[MS-PBEl] ZnPtSn in F-43m, cubic: density of states within about 0.2 eV of the Fermi energy = 0.373 states/eV per atom, average Fermi velocity = 11.10 10⁵ m/s
[HSE06 hybrid DFT] Sr5In in R32, rhombohedral (remark: doubtful: the average over energy may be far from the value at the Fermi level itself, and can even change the other way): density of states within about 0.2 eV of the Fermi energy = 0.998 states/eV per atom
[r2SCAN meta-GGA] Pd2CuSn in P4/mmm, tetragonal: density of states within about 0.2 eV of the Fermi energy = 0.382 states/eV per atom, average Fermi velocity = 7.124 10⁵ m/s, intraband plasma frequency ωp (isotropic average) = 6.477 eV, bare in-plane plasma frequency ωp,ab = 5.649 eV, c-axis Drude plasma frequency = 7.875 eV, ⟨ρλ⟩ (orientational average) = 10.30 10⁻¹⁶ Ω m²
[LAK] Pt3Cu2 in P-3m1, trigonal: density of states within about 0.2 eV of the Fermi energy = 0.720 states/eV per atom
[DFT (PBEsol)] CaZnGe in F-43m, cubic, in the CaZnSn lattice: density of states within about 0.2 eV of the Fermi energy = 0.114 states/eV per atom, intraband plasma frequency ωp (isotropic average) = 1.655 eV, ⟨ρλ⟩ (orientational average) = 85.45 10⁻¹⁶ Ω m²
[HISS] MnPd5 in P-62m, hexagonal, applied [1-100]–[11-20] shear of +6.75% (remark: not the ground state): density of states within about 0.2 eV of the Fermi energy = 0.404 states/eV per atom, spin polarisation in the vicinity of the Fermi level = -53.35 %, highest spin magnetic moment among all atomic sites = 4.547 Bohr magnetons, strain energy = 10.37 meV atom⁻¹, shear component of the stress tensor = 3.362 GPa
[r2SCAN meta-GGA] HfIrGa in F-43m, on the lattice of HfIrSn: density of states within about 0.2 eV of the Fermi energy = 1.576 states/eV per atom, average Fermi velocity = 2.240 10⁵ m/s
[DFT-LDA] VGa in Cmcm, -0.75% biaxial strain in the (001) plane: density of states within about 0.2 eV of the Fermi energy = 0.540 states/eV per atom, average Fermi velocity = 2.827 10⁵ m/s, strain energy = 1.102 meV atom⁻¹, average of the two in-plane principal stresses (tension taken as positive) = -1.938 GPa
[r2SCAN+rVV10] RuPt in Pmma, orthorhombic, in the RuRh lattice: density of states within about 0.2 eV of the Fermi energy = 1.349 states/eV per atom, average Fermi velocity = 3.439 10⁵ m/s
[r2SCAN meta-GGA] MgPt2In in Fm-3m: density of states within about 0.2 eV of the Fermi energy = 0.374 states/eV per atom, average Fermi velocity = 9.566 10⁵ m/s
[MS-PBEl] BaZn2GaGe in I-4m2, tetragonal, in the BaAu2GaGe lattice: density of states within about 0.2 eV of the Fermi energy = 0.422 states/eV per atom
[mTASK] BaAu2PbTe4 in I222, orthorhombic, in the BaAu2GeTe4 lattice: density of states within about 0.2 eV of the Fermi energy = 0.084 states/eV per atom